## AuLaO2 (R-3m), lattice parameters set to AgLaO2 values
WC results
remark: without LO-TO splitting
highest zone-center phonon: 606 cm-1